Simulation summary

ωB97X-D3(BJ) run on gaseous SOCl⁻, triplet, anion of: chlorooxosulfur (remark: a ground state's spin is unsure) finished: stockholder (Hirshfeld) charge on S = 0.11 e, stockholder (Hirshfeld) charge on O = -0.31 e, stockholder (Hirshfeld) charge on Cl = -0.80 e, spin population (Hirshfeld) of the sulfur atom = 1.30, spin population (Hirshfeld) of the oxygen atom = 0.66, spin population (Hirshfeld) of the chlorine atom = 0.04
ωB97X-D3(BJ) run on gaseous SF, name: sulfur monofluoride finished: stockholder (Hirshfeld) charge on S = 0.09 e, stockholder (Hirshfeld) charge on F = -0.09 e, spin population (Hirshfeld) of the sulfur atom = 0.89, spin population (Hirshfeld) of the fluorine atom = 0.12
ωB97X-D3(BJ) run on gaseous SF2Cl⁻, singlet, anion of: chlorodifluorosulfur finished: stockholder (Hirshfeld) charge on S = 0.03 e, lowest F Hirshfeld atomic charge = -0.30 e, highest net charge on an individual fluorine atom from Hirshfeld population analysis = -0.17 e, stockholder (Hirshfeld) charge on Cl = -0.57 e
ωB97X-D3(BJ) run on gaseous SBr2⁺, doublet, cation of: sulfur dibromide finished: stockholder (Hirshfeld) charge on S = 0.38 e, net charge on each Br atom from Hirshfeld population analysis = 0.31 e, spin population (Hirshfeld) of the sulfur atom = 0.56, Hirshfeld spin on each Br = 0.22
ωB97X-D3(BJ) run on gaseous H2SO4⁻, doublet, in loosely held pieces, anion of: sulfuric acid finished: stockholder (Hirshfeld) charge on S = 0.33 e, spin population (Hirshfeld) of the sulfur atom = 0.46
ωB97X-D3(BJ) run on gaseous SF4⁺, doublet, cation of: sulfur tetrafluoride finished: stockholder (Hirshfeld) charge on S = 0.78 e, lowest F Hirshfeld atomic charge = 0.04 e, highest net charge on an individual fluorine atom from Hirshfeld population analysis = 0.07 e, spin population (Hirshfeld) of the sulfur atom = 0.47, lowest integrated spin density on a single F atom (Hirshfeld partitioning) = 0.03, most positive spin population of an individual fluorine atom from Hirshfeld analysis = 0.23
ωB97X-D3(BJ) run on gaseous SO2(OH)⁺, singlet, cation of: hydroxodioxosulfur finished: stockholder (Hirshfeld) charge on S = 0.84 e, min. Hirshfeld charge, single terminal O on central S = -0.07 e, maximum Hirshfeld charge among terminal O ligands on the S center = -0.05 e, OH group charge (Hirshfeld) = 0.27 e
ωB97X-D3(BJ) run on gaseous SI⁻, singlet, anion of: sulfur monoiodide finished: stockholder (Hirshfeld) charge on S = -0.67 e, stockholder (Hirshfeld) charge on I = -0.33 e